Computed values

* C5H2BrI2N (P2_1/c, no. 14): rVV10 lattice constant a 6.890 Å, lattice constant b 12.14 Å, lattice constant c 11.71 Å, density 3.435 g/cm³, mean distance to the nearest neighbour 1.461 Å, β of the conventional cell 126.0 °
* Ga2Al2PAs3 (P3m1, no. 156), +2% [0001] uniaxial strain: LC-ωPBE volume 21.6 Å³ per atom